According to MACE-MPA-0 (machine-learned potential), the cubic AuCo3 (111) surface [Pm-3m] (4.2 Å film) has a surface energy of 1.42 J/m².

According to SevenNet-0 (machine-learned potential), the tetragonal Cr2Nb2CN (110) surface [P4mm] (4.3 Å film) has a surface energy of 1.82 J/m².

According to PBEsol+U, the trigonal ScInCu2O4 (11-20) surface [P-3m1] (8.1 Å film) (remark: doubtful: it includes the strain energy of another functional's geometry) has a surface energy of 1.02 J/m².

Measurements on SiC (phase not stated) find a mean surface energy of 2.8 J/m² (ceramic). According to MEAM (force field), the rhombohedral carborundum (11-20) surface [R-3m] (7.7 Å film) has a surface energy of 3.39 J/m².

When ZrO2 (tetragonal, P42/nmc) is measured, the mean surface energy is 0.9 J/m² (powder, nanostructure, surface enthalpy, nanocrystalline, area from XRD crystallite size, oxide melt solution calorimetry). According to CHGNet 0.3.0 (machine-learned potential), the tetragonal zirconium oxide (100) surface (7.2 Å film) has a surface energy of 0.71 J/m².

At the DFT-PBEsol level, the trigonal Al2InN2As (11-20) surface [P3m1] (7.0 Å film) shows a surface energy of 0.68 J/m².

In experiments on Si3N4 (phase not stated), the mean surface energy is 1.8 J/m² (clean powder). At the PET-OMat-S (machine-learned potential) level, the beta-trisilicon tetranitride (0001) surface [P63/m] (5.8 Å film) shows a surface energy of 2.61 J/m².

At the DFT-r2SCAN level, the orthorhombic MoSi2C3 (010) surface [Imm2] (4.8 Å film) (remark: doubtful: it includes the strain energy of another functional's geometry) shows a surface energy of 1.74 J/m².

At the DFT-PBE level, the tetragonal calcium pernitride (100) surface [I4/mmm] (9.0 Å film) shows a surface energy of 0.54 J/m².

According to DFT-PBEsol, the orthorhombic NiPdGe2 (100) surface [Pmn21] (5.3 Å film) has a surface energy of 1.42 J/m².

According to PBE+D3, the trigonal Ga2CO (11-20) surface [P3m1] (6.6 Å film) (remark: doubtful: it includes the strain energy of another functional's geometry) has a surface energy of 1.52 J/m².

According to DFT-PBE, the hexagonal iron palladium (11-20) surface [P-6m2] (5.4 Å film) has a surface energy of 1.55 J/m².

At the PET-OMAD-S (machine-learned potential) level, the hexagonal Tl2Ba (11-20) surface [P63/mmc] (5.2 Å film) shows a surface energy of 0.59 J/m².

According to CHGNet 0.3.0 (machine-learned potential), the orthorhombic ZnMgO2 (010) surface [Pmc21] (16.8 Å film) has a surface energy of 1.13 J/m².

In the lab, GaP (F-43m) shows a surface energy of 2 J/m² (single crystal, (111) face, indentation bend fracture). At the DFT (LDA) level, the rhombohedral gallium monophosphide (0001) surface [R-3m] (6.3 Å film) shows a surface energy of 1.11 J/m².

According to PET-MAD-S 1.6 (machine-learned potential), the monoclinic Ge2Sc2Se2Te3 (010) surface [Cm] (8.5 Å film) has a surface energy of 0.24 J/m².